First-principles data

Fe on In's site near the interface of amorphous HfO2 on amorphous In2O3, 3.0 Å into the amorphous In2O3 from interface 1 by TASK (remark: one site in one model; a metastable level in HSE06; the glass itself may hold the carrier) -> trap energy ET − EV for the +1/0 transition, with respect to the a-In2O3 valence band 0.89 eV